{"compound": "Cl on O's site in amorphous In-Zn oxide (In:Zn = 1:5)", "system": "at an O site originally bonded to Zn at 1.96 Å, Zn at 1.98 Å, Zn at 2.00 Å, In at 2.23 Å, Fermi level at the conduction band minimum, against ½Cl2 and ½O2", "method": "hybrid DFT (HSE06)", "remark": "a learned potential made the glass; not checked against measurements; one site in one model", "formation energy at charge +1 [eV]": 1.46}
{"compound": "O_i in a-InGaZnO4", "system": "at a site where it rests at charge 0 as a peroxide ion, with O bonded to Ga at 1.96 Å, Zn at 2.07 Å, In at 2.38 Å, and O bonded to Ga at 2.05 Å, Ga at 2.12 Å, In at 2.38 Å, Fermi level at the conduction band minimum, against ½O2", "method": "DD-PBE0", "remark": "a learned potential made the glass; not checked against measurements, and a related check on crystals missed; one site in one model; includes a lasting rearrangement of the glass", "formation energy at charge -2 [eV]": -2.25}
{"compound": "RhOCp adsorbed on Rh(111)", "method": "r²SCAN+rVV10//rev-vdW-DF2", "remark": "the same calculation in rev-vdW-DF2 missed its lab check; the slab's lower magnetic state isn't used", "formation energy relative to Rh(s), CH4(g), H2O(g) and H2(g) [eV]": 6.07}
{"compound": "interstitial O2 in amorphous InGaZnO_x (In:Ga:Zn = 3:2:1)", "system": "site next to a void, relaxing at q = 0 to triplet O2 with no O–metal bonds, Fermi level at the CBM, referenced to gas-phase O2", "method": "HSE06 (relaxed in HSE06)", "remark": "a learned potential made the glass; not checked against measurements, and a related check on crystals missed; without dispersion; one site in one model", "formation energy at charge 0 [eV]": 1.49, "formation energy at charge -1 [eV]": 0.83, "formation energy at charge -2 [eV]": 0.39}
{"compound": "CH3CNCH3* on Al/Ni-terminated NiAl(110)", "method": "r²SCAN+rVV10//rev-vdW-DF2", "remark": "the same calculation in rev-vdW-DF2 missed its lab check", "energy of formation from CH4(g), NH3(g) and H2(g) [eV]": 2.88}
{"compound": "Mo(NH3)(CO)2 adsorbed on Mo/N-terminated β-Mo2N(001)", "method": "RPBE//rev-vdW-DF2", "remark": "the same calculation in rev-vdW-DF2 missed its lab check; the surface itself rearranges", "formation energy w.r.t. Mo(s) + CH4(g) + H2O(g) + NH3(g) + H2(g) [eV]": 2.99}
{"compound": "atomic Si adsorbed on Co/Si-terminated CoSi(100) precovered with 14.1 Si per nm²", "system": "1.56 nm² of surface per periodic cell", "method": "r²SCAN+rVV10//rev-vdW-DF2", "remark": "the same calculation in rev-vdW-DF2 missed its lab check on clean surfaces; an adsorbed state may be short-lived; the slab's lower magnetic state isn't used", "ΔE_form (ref. SiH4(g) and H2(g)) [eV]": 0.08}
{"compound": "additional H adatom on Mo(321) already carrying 7.8 H atoms/nm²", "system": "1.67 nm² of surface per periodic cell", "method": "rev-vdW-DF2", "remark": "this method missed its lab check on clean surfaces", "ΔEf (vs. H2(g)) [eV]": -0.70}
{"compound": "Ni(CH3NC(CH3)NCH2) adsorbed on Ni/Si-terminated NiSi(111)", "method": "RPBE//rev-vdW-DF2", "remark": "the same calculation in rev-vdW-DF2 missed its lab check", "formation energy relative to Ni(s), CH4(g), NH3(g) and H2(g) [eV]": 3.94}
{"compound": "oxygen interstitial (O_i) in a-In-Ga-Zn-O with In:Ga:Zn = 10:1:1", "system": "site relaxing to a peroxide at q = 0, d(O–In) = 2.18, 2.26 Å on the first O and 2.16, 2.22 Å on the second, EF = E_CBM, μ_O = ½E(O2)", "method": "DD-PBE0", "remark": "a learned potential made the glass; not checked against measurements, and a related check on crystals missed; a single hole may be bound too weakly; one site in one model", "formation energy at charge -1 [eV]": 0.61}
{"compound": "interstitial oxygen near the interface between amorphous Al2O3 and the underlying amorphous InGaZn4O7", "system": "1.4 Å into the amorphous Al2O3 from interface 2, bonded to 2 Al + 1 In at charge +1, bonded to 2 Al + 1 In at charge -2, Fermi level at the VBM of amorphous InGaZn4O7, against O2 molecules", "method": "DFT (r2SCAN)", "remark": "one site in one model; the defect moves or rebonds away from this site; its depth differs with its charge; not checked against measurements", "formation energy of the defect with charge q = -1 [eV]": 1.79, "formation energy of the defect with charge q = -2 [eV]": 2.15}
{"compound": "N dopant at the O site of amorphous In-Ga-O with cation ratio In:Ga = 1:2", "system": "in place of an O atom that had three Ga neighbors at 1.87, 1.88 and 2.04 Å, Fermi level at the bottom of the conduction band, with 1/2 N2 and 1/2 O2 as references", "method": "hybrid DFT (HSE06)", "remark": "a learned potential made the glass; not checked against measurements, and a related check on crystals missed; one site in one model", "formation energy at charge +1 [eV]": 5.18, "formation energy at charge -1 [eV]": 3.51}
{"compound": "interstitial Cl in amorphous In-Ga-Zn oxide (In:Ga:Zn = 5:1:6)", "system": "mean over sites, Fermi level at the conduction band minimum, against ½Cl2", "method": "DD-PBE0", "remark": "a learned potential made the glass; not checked against measurements", "formation energy at charge -1 [eV]": -0.79}
{"compound": "surface species AlH(pentane-2,4-dionato) on aluminum/iridium-terminated IrAl(110)", "system": "acac: acetylacetonate", "method": "RPBE//rev-vdW-DF2", "remark": "the same calculation in rev-vdW-DF2 missed its lab check; a bond is so stretched that an adsorbate may be little more than its pieces", "formation energy relative to Al(s), CH4(g), H2O(g) and H2(g) [eV]": 2.72}
{"compound": "one extra H2O molecule (intact or dissociated into two OH groups) in amorphous In-Ga-Zn-O (In:Ga:Zn = 2:3:1)", "system": "at a site beside a void where it rests at charge 0 as two hydroxyls, with O bonded to Ga at 1.92 Å, In at 2.26 Å, and O bonded to Ga at 1.85 Å, In at 2.28 Å, Fermi level at the conduction band minimum, against water vapour", "method": "HISS", "remark": "a learned potential made the glass; not checked against measurements, and a related check on crystals missed; without dispersion; one site in one model", "formation energy at charge 0 [eV]": -0.97}
{"compound": "cyclo[CH2CH2CH2CH2CH] adsorbed on Co/Si-terminated CoSi2(110)", "method": "RPBE//rev-vdW-DF2", "remark": "the same calculation in rev-vdW-DF2 missed its lab check", "ΔE_form (ref. CH4(g) and H2(g)) [eV]": 4.92}
{"compound": "SiH2CH3/Ni(111)", "method": "RPBE//rev-vdW-DF2", "remark": "the same calculation in rev-vdW-DF2 missed its lab check", "energy of formation from CH4(g), SiH4(g) and H2(g) [eV]": -0.73}
{"compound": "COOH adsorbed on Ru(10-15)", "method": "rev-vdW-DF2", "remark": "this method missed its lab check", "energy of formation from H2O(g), CH4(g) and H2(g) [eV]": 0.77}
{"compound": "interstitial H2 in amorphous InGaZnO_x (In:Ga:Zn = 2:2:1)", "system": "relative to H2 in the gas phase, Fermi level at the CBM, averaged over positions next to voids", "method": "DD-PBE0", "remark": "a learned potential made the glass; not checked against measurements", "formation energy of the 0 charge state without dissociation of H2 [eV]": 0.19}
{"compound": "Al(CH3CH(CH2)CH3)(Me-amd) adsorbed on Al/Rh-terminated RhAl(110)", "system": "Me-amd: N,N'-dimethylacetamidinate", "method": "optB88-vdW//rev-vdW-DF2", "remark": "the same calculation in rev-vdW-DF2 missed its lab check", "formation energy relative to Al(s), CH4(g), NH3(g) and H2(g) [eV]": 3.38}
{"compound": "SiH3/NiSi2(111) (Si-terminated)", "method": "rev-vdW-DF2", "remark": "this method missed its lab check", "ΔE_form (ref. SiH4(g) and H2(g)) [eV]": -0.65}
{"compound": "HfHNCl* on Hf/N-terminated HfN(100)", "method": "RPBE//rev-vdW-DF2", "remark": "the same calculation in rev-vdW-DF2 missed its lab check", "formation energy relative to Hf(s), HCl(g), NH3(g) and H2(g) [eV]": -2.69}
{"compound": "Cl on O's site in amorphous In-Zn oxide (In:Zn = 1:1)", "system": "at an O site originally bonded to Zn at 1.96 Å, In at 2.09 Å, In at 2.14 Å, Zn at 2.22 Å, Fermi level at the conduction band minimum, against ½Cl2 and ½O2", "method": "DD-PBE0", "remark": "a learned potential made the glass; not checked against measurements; one site in one model", "formation energy at charge +1 [eV]": 1.19}
{"compound": "F_O defect in a-In-Ga-Zn-O with a cation ratio of In:Ga:Zn = 1:3:2", "system": "in place of an O atom that was bonded to Ga at 1.86 and 1.89 Å and In at 2.19 Å, Fermi level at the bottom of the conduction band, with 1/2 F2 and 1/2 O2 as references", "method": "HSE06 (relaxed in HSE06)", "remark": "a learned potential made the glass; not checked against measurements; one site in one model; includes a lasting rearrangement of the glass", "formation energy at charge -1 [eV]": 0.25}
{"compound": "V_O defect in amorphous Ga2O3", "system": "site-averaged, EF at the CBM, relative to ½O2", "method": "DD-PBE0", "remark": "a learned potential made the glass; not checked against measurements", "formation energy at charge +2 [eV]": 6.23, "formation energy at charge 0 [eV]": 4.03}
{"compound": "fluorine interstitial (F_i) in a-In-Ga-Zn-O with In:Ga:Zn = 1:4:1", "system": "site where it relaxes to a fluoride ion in charge state -1, F coordinated to two Ga atoms at 1.91 and 2.09 Å, EF at the CBM, relative to ½F2", "method": "hybrid DFT (HSE06)", "remark": "a learned potential made the glass; not checked against measurements; one site in one model", "formation energy at charge -1 [eV]": -3.48}
{"compound": "interstitial oxygen near the interface between amorphous HfO2 and the underlying amorphous InGaZnO4", "system": "0.5 Å into the amorphous HfO2 from interface 1, bonded to 1 O + 1 Zn at charge +2, bonded to 1 Hf + 1 In + 1 Zn at charge -2, Fermi level at the VBM of amorphous InGaZnO4, against O2 molecules", "method": "hybrid DFT (HSE06)", "remark": "one site in one model; a broken-symmetry spin state; its depth differs with its charge; not checked against measurements", "formation energy of the defect with charge q = +2 [eV]": -0.95}
{"compound": "H_O in a-InGaO (In:Ga = 2:1)", "system": "averaged over 9 sites coordinated by 2 In and 1 Ga, EF at the CBM, referenced to ½O2 and ½H2", "method": "hybrid DFT (HSE06)", "remark": "a learned potential made the glass; not checked against measurements", "formation energy at charge +1 [eV]": 2.87}
{"compound": "SiH3 adsorbed on Si-terminated tetragonal MoSi2(112) precovered with 12.1 O per nm²", "system": "1.24 nm² cell", "method": "RPBE//rev-vdW-DF2", "remark": "the same calculation in rev-vdW-DF2 missed its lab check on clean surfaces; the surface itself rearranges; the layer has a lower arrangement that the search missed; may include a further rebuilding of the surface", "ΔE_form (ref. SiH4(g) and H2(g)) [eV]": 0.42, "change in adsorption energy relative to the clean surface (positive = weaker binding) [eV]": 0.93}
{"compound": "interstitial hydrogen near the interfaces of a HfO2/SiO2 bilayer dielectric on Si(001)", "system": "6.5 Å into the Si from interface 1, the upper (001) face of Si against SiO2, bonded to 2 Si at charge +1, bonded to 1 Si at charge -1, Fermi level at the VBM of Si, against H2 molecules", "method": "HISS", "remark": "one site in one model; its depth differs with its charge; not checked against measurements", "formation energy of the defect with charge q = +1 [eV]": 0.67}
{"compound": "interstitial O2 in amorphous InGaZnO_x (In:Ga:Zn = 4:1:1)", "system": "site next to a void, relaxing at q = 0 to triplet O2 with no O–metal bonds, Fermi level at the CBM, referenced to gas-phase O2", "method": "DD-PBE0", "remark": "a learned potential made the glass; not checked against measurements, and a related check on crystals missed; without dispersion; one site in one model", "formation energy at charge 0 [eV]": 1.25, "formation energy at charge -1 [eV]": 0.15, "formation energy at charge -2 [eV]": -0.96}
{"compound": "CH3CC on Ni-terminated δ-Ni2Si(100), axes b < a < c", "method": "RPBE//rev-vdW-DF2", "remark": "the same calculation in rev-vdW-DF2 missed its lab check", "ΔE_form (ref. CH4(g) and H2(g)) [eV]": 4.31}